Calculated properties

KAlSe2O8 in C2/m, no. 12
functional: GGA-PBEsol
elastic-constant Debye temperature T_D: 357.7 K

MgNi2O3 in C2/m, no. 12
functional: GGA-PBEsol
elastic-constant Debye temperature T_D: 645.1 K

CsRbAuBi in Ama2, no. 40
functional: GGA-PBEsol
elastic-constant Debye temperature T_D: 84.58 K

V4WRu in Cmmm, no. 65
functional: HSE06
elastic-constant Debye temperature T_D: 474.7 K